{"compound": "(100) Nb5Pd2 surface", "space_group": "I4/mmm", "system": "4.9 Å thick film", "method": "r2SCAN+SOC", "remark": "doubtful: it includes the strain energy of another functional's geometry", "γ_surf [J m⁻²]": 2.39}
{"compound": "(100) Ti4Al surface", "space_group": "Imma", "system": "8.8 Å thick film", "method": "rev-vdW-DF2", "remark": "doubtful: it includes the strain energy of another functional's geometry", "γ_surf [J m⁻²]": 2.10}
{"compound": "(001) YRu4P2 surface", "space_group": "P42/mnm", "system": "9.4 Å thick film", "method": "HSE12s", "remark": "doubtful: it includes the strain energy of another functional's geometry", "γ_surf [J m⁻²]": 2.44}
{"compound": "(100) orthorhombic perovskite zinc metagermanate surface", "system": "7.6 Å thick film", "method": "r2SCAN", "γ_surf [J m⁻²]": 1.22}
{"compound": "SrLaAgSe3", "space_group": "P21/m", "system": "(100) surface, 15.3 Å film", "method": "PBEsol", "γ_surf [J m⁻²]": 0.77}
{"compound": "(010) Pd3AgTe surface", "space_group": "P21/m", "system": "7.1 Å thick film", "method": "HSE06", "remark": "doubtful: it includes the strain energy of another functional's geometry", "γ_surf [J m⁻²]": 0.82}
{"compound": "Cs2HgSnTe4", "space_group": "I-42m", "system": "(100) surface, 9.0 Å film", "method": "HSE06", "γ_surf [J m⁻²]": 0.13}
{"compound": "(11-20) PdNiAuIn2 surface", "space_group": "P3m1", "system": "6.5 Å thick film", "method": "PBEsol", "γ_surf [J m⁻²]": 1.12}
{"compound": "(11-20) Ti4AlGeN2 surface", "space_group": "P-6m2", "system": "6.0 Å thick film", "method": "PET-OMat-S (machine-learned potential)", "γ_surf [J m⁻²]": 2.02}
{"compound": "(001) CsKO surface", "space_group": "C2/m", "system": "6.8 Å thick film", "method": "MACE-MPA-0 (machine-learned potential)", "γ_surf [J m⁻²]": 0.18}
{"compound": "(100) WTaAs3 surface", "space_group": "C2/m", "system": "11.0 Å thick film", "method": "PBEsol", "γ_surf [J m⁻²]": 0.83}
{"compound": "(001) KScTi2O6 surface", "space_group": "C2/c", "system": "11.7 Å thick film", "method": "r2SCAN", "γ_surf [J m⁻²]": 0.77}
{"compound": "(10-11) TiPt2Al4 surface", "space_group": "R-3m", "system": "10.9 Å thick film", "method": "r2SCAN", "γ_surf [J m⁻²]": 1.87}
{"compound": "ScO2", "space_group": "C2/m", "system": "(010) surface, 10.1 Å film", "method": "MACE-MPA-0 (machine-learned potential)", "γ_surf [J m⁻²]": 1.22}
{"compound": "PtCu3", "space_group": "P63/mmc", "system": "(0001) surface, 8.4 Å film", "method": "HSE06", "remark": "doubtful: it includes the strain energy of another functional's geometry", "γ_surf [J m⁻²]": 1.38}
{"compound": "(100) LaAg2Si2 surface", "space_group": "I4/mmm", "system": "4.3 Å thick film", "method": "HSE06", "remark": "doubtful: it includes the strain energy of another functional's geometry", "γ_surf [J m⁻²]": 1.29}
{"compound": "CdO (cadmium oxide)", "space_group": "P63/mmc", "system": "(0001) surface plane, 9.5 Å thick film", "method": "HSE06", "γ_surf [J m⁻²]": 0.49, "experimental value": "CdO (Fm-3m): mean surface energy 0.5 J/m² (rough surface enthalpy from heat of dissolution of powder, heat of solution calorimetry)"}
{"compound": "(001) Ti3Ga surface", "space_group": "Pmmn", "system": "10.2 Å thick film", "method": "optB88-vdW", "remark": "doubtful: it includes the strain energy of another functional's geometry", "γ_surf [J m⁻²]": 1.94}
{"compound": "RuRh2Pt6", "space_group": "C2/m", "system": "(010) surface, 3.9 Å film", "method": "r2SCAN+SOC", "remark": "doubtful: it includes the strain energy of another functional's geometry", "γ_surf [J m⁻²]": 2.30}
{"compound": "(110) TiRhCoZn surface", "space_group": "F-43m", "system": "4.2 Å thick film", "method": "PET-OMat-S (machine-learned potential)", "γ_surf [J m⁻²]": 1.86}
{"compound": "(100) AgPS surface", "space_group": "Pnma", "system": "17.7 Å thick film", "method": "SevenNet-0 (machine-learned potential)", "γ_surf [J m⁻²]": 0.15}
{"compound": "(10-10) La6AlSb2 surface", "space_group": "P-62m", "system": "7.3 Å thick film", "method": "HSE06", "remark": "doubtful: it includes the strain energy of another functional's geometry", "γ_surf [J m⁻²]": 0.83}
{"compound": "(11-20) YCu3P2 surface", "space_group": "P-3m1", "system": "3.9 Å thick film", "method": "HSE06", "remark": "doubtful: it includes the strain energy of another functional's geometry", "γ_surf [J m⁻²]": 0.94}
{"compound": "SrLaGaO4", "space_group": "I4mm", "system": "(100) surface, 3.8 Å film", "method": "HSE06", "γ_surf [J m⁻²]": 0.91}